Calculated properties

compound & symmetry & method & ΔE_f [eV/atom] \\
\hline
GeSi6C & P-42m, tetragonal & LDA & 0.19 \\
Ni4Se3O & I-42m & r2SCAN+rVV10 & -0.29 \\